Q: What does r2SCAN+rVV10 give for Rb3Se2S [P-62m]?
A: The electrons per atom (filled shells, Rb 4p) is 6.0, the band centre from the valence band top (filled shells, Rb 4p) is -10.84 eV, the electrons per atom (filled shells, Se 4p) is 4.8, the band centre from the valence band top (filled shells, Se 4p) is -1.64 eV, the electrons per atom (filled shells, S 3p) is 4.9 and the band centre from the valence band top (filled shells, S 3p) is -2.00 eV.

Q: What does r2SCAN+rVV10 give for C12H18N8O6 [P-1]?
A: The electrons per atom (filled shells, N 2p) is 3.1 and the band centre from the valence band top (filled shells, N 2p) is -5.48 eV.

Q: What does DFT-r2SCAN give for GeLa2NiPt6 [C2/m]?
A: The electrons per atom (filled shells, La 5d) is 1.9, the band centre from the Fermi level (filled shells, La 5d) is -3.04 eV, the electrons per atom (filled shells, La 4f) is 0.2, the band centre from the Fermi level (filled shells, La 4f) is -2.19 eV, the electrons per atom (filled shells, Ni 3d) is 8.8 and the band centre from the Fermi level (filled shells, Ni 3d) is -1.50 eV.

Q: What does DFT-r2SCAN give for F22O2SrZr6 [P63mc]?
A: The electrons per atom (filled shells, Zr 4d) is 1.5, the band centre from the valence band top (filled shells, Zr 4d) is -3.89 eV, the electrons per atom (filled shells, O 2p) is 4.9, the band centre from the valence band top (filled shells, O 2p) is -1.33 eV, the electrons per atom (filled shells, F 2p) is 5.6 and the band centre from the valence band top (filled shells, F 2p) is -2.80 eV.

Q: What does DFT-r2SCAN give for CoHf4Si [P4/mcc]?
A: The electrons per atom (filled shells, Hf 5d) is 3.1, the band centre from the Fermi level (filled shells, Hf 5d) is -1.77 eV, the electrons per atom (filled shells, Co 3d) is 7.9, the band centre from the Fermi level (filled shells, Co 3d) is -1.93 eV, the electrons per atom (filled shells, Si 3p) is 3.0 and the band centre from the Fermi level (filled shells, Si 3p) is -3.21 eV.

Task: estimate the DFT-r2SCAN result for AlErGe [Cmcm].
Answer: electrons per atom (filled shells, Er 5d) 2.2, band centre from the Fermi level (filled shells, Er 5d) -2.54 eV, electrons per atom (filled shells, Al 3p) 2.0, band centre from the Fermi level (filled shells, Al 3p) -4.08 eV, electrons per atom (filled shells, Ge 4s) 1.3 and band centre from the Fermi level (filled shells, Ge 4s) -8.86 eV

Task: estimate the DFT-r2SCAN result for BiPd3Sb2 [Cmcm].
Answer: electrons per atom (filled shells, Pd 4d) 9.3, band centre from the Fermi level (filled shells, Pd 4d) -3.43 eV, electrons per atom (filled shells, Bi 6s) 1.8, band centre from the Fermi level (filled shells, Bi 6s) -11.06 eV, electrons per atom (filled shells, Bi 6p) 3.1 and band centre from the Fermi level (filled shells, Bi 6p) -3.32 eV

Task: estimate the DFT-r2SCAN result for CrMn2Rh [P4/mmm].
Answer: electrons per atom (filled shells, Cr 3d) 5.0, band centre from the Fermi level (filled shells, Cr 3d) -2.66 eV, electrons per atom (filled shells, Mn 3d) 5.5, band centre from the Fermi level (filled shells, Mn 3d) -3.10 eV, electrons per atom (filled shells, Rh 4d) 8.5 and band centre from the Fermi level (filled shells, Rh 4d) -2.85 eV

Task: estimate the DFT-r2SCAN result for As2CaO6 [C2/c].
Answer: electrons per atom (filled shells, As 4s) 0.6, band centre from the valence band top (filled shells, As 4s) -9.22 eV, electrons per atom (filled shells, As 4p) 1.2, band centre from the valence band top (filled shells, As 4p) -5.34 eV, electrons per atom (filled shells, O 2p) 5.0 and band centre from the valence band top (filled shells, O 2p) -2.75 eV

Q: What does r2SCAN+rVV10 give for BiLa4NSb [Cmcm]?
A: The electrons per atom (filled shells, N 2p) is 3.8 and the band centre from the Fermi level (filled shells, N 2p) is -3.24 eV.

Q: What does r2SCAN+rVV10 give for HfS4Sn [P2/m]?
A: The electrons per atom (filled shells, Hf 5d) is 2.5, the electrons per atom (filled shells, Sn 5s) is 1.1, the band centre from the valence band top (filled shells, Sn 5s) is -8.04 eV, the electrons per atom (filled shells, Sn 5p) is 2.0, the electrons per atom (filled shells, S 3p) is 4.6 and the band centre from the valence band top (filled shells, S 3p) is -2.23 eV.

Q: What does r2SCAN+rVV10 give for CaK8Po6 [I-42m]?
A: The electrons per atom (filled shells, K 3p) is 6.0, the band centre from the Fermi level (filled shells, K 3p) is -13.84 eV, the electrons per atom (filled shells, Po 6p) is 5.1 and the band centre from the Fermi level (filled shells, Po 6p) is -0.73 eV.